Simulation summary

1. Sr2IrCu3Ge4 in P-4m2, tetragonal: r2SCAN reflectance (450 nm) 38 %, reflectance (550 nm) 57 %, reflectance (633 nm) 68 %, reflectance (650 nm) 68 %
2. Cu2ZnGa in Pmmn, orthorhombic: r2SCAN plasma frequency 7.73 eV, rms Fermi velocity 11.6 ×10⁵ m/s, resistivity times mean free path 9.87 ×10⁻¹⁶ Ω m², lowest plasma frequency 7.27 eV, highest plasma frequency 8.36 eV, resistivity times mean free path along best axis 8.73 ×10⁻¹⁶ Ω m²
3. Cs3Sr(AsO4)2 in C2/m, monoclinic: r2SCAN electron density of states mass 4.6 m_e, effective density of conduction states at 300 K 2.5e+20 per cm³, distance to the next conduction band of its spin 3.93 eV, distance to the conduction bottom of the other spin 3.71 eV, hole mass 7.0 m_e, hole density of states mass 5.9 m_e
4. SrMg2Pd2 in I4/mmm, tetragonal: r2SCAN unscreened plasma energy of free electrons 4.78 eV, least unscreened plasma energy over polarisations 4.50 eV, lowest plasmon 6.86 eV, plasmonic quality −ε1/ε2 at 633 nm 1.4, sunlight absorbed by an opaque piece 28 %, daylight through a 10 nm film 47 %